DFT results

BaCaSeS (P1); GGA-PBEsol; bulk modulus: 48 GPa
CuTaO3 (R-3c); N12; bulk modulus: 231 GPa
SnGe2Si6C (No. 8); PET-MAD-S 1.6 (machine-learned potential); bulk modulus: 89 GPa
Ti2MoSi6 (No. 21); GGA-PBEsol; bulk modulus: 175 GPa
KBaBi (F-43m); PET-OMat-S+D3(BJ) (machine-learned potential); bulk modulus: 20 GPa
SrPbHf2O6 (No. 44); GGA-PBEsol; bulk modulus: 165 GPa
BaSrY4O8 (F-43m); SevenNet-l3i5 (machine-learned potential); bulk modulus: 105 GPa
SrPt3Ga2 (No. 191); PET-MAD-S 1.6 (machine-learned potential); bulk modulus: 129 GPa
CaCd2La (Fm-3m); PET-OMAD-S (machine-learned potential); bulk modulus: 42 GPa
YClBr2 (No. 12); LDA; bulk modulus: 11 GPa
Na2MgZnSTe2 (Cm); GGA-PBEsol; bulk modulus: 24 GPa
MnFe2Ni3 (No. 10); GGA-PBEsol; bulk modulus: 175 GPa
Cs2LiAlCl6 (No. 225); GGA-PBEsol; bulk modulus: 25 GPa
La3BiSe3 (No. 12); SevenNet-l3i5+D3(BJ) (machine-learned potential); bulk modulus: 32 GPa
BaAsH (No. 11); GGA-PBEsol; bulk modulus: 32 GPa
CoRh2Zn (No. 123); GGA-PBEsol; bulk modulus: 210 GPa
BaBe2PAs (No. 107); GGA-PBEsol; bulk modulus: 68 GPa
K2CaGe2S4 (No. 12); GGA-PBEsol; bulk modulus: 29 GPa
HgGaAlS3Se (No. 1); GGA-PBEsol; bulk modulus: 40 GPa
Ba10LaMg (I4/mmm); MACE-MPA-0 (machine-learned potential) (remark: doubtful: it relaxed to a cell whose proportions differ from the given one's by over 8%); bulk modulus: 12 GPa
CaInAsO (No. 186); SevenNet-0 (machine-learned potential); bulk modulus: 43 GPa
CaZn3O4 (No. 221); GGA-PBEsol; bulk modulus: 159 GPa
Ca3MgAs2N6 (No. 1); GGA-PBEsol; bulk modulus: 113 GPa
Cu2SiSTeSe (P21); GGA-PBEsol; bulk modulus: 74 GPa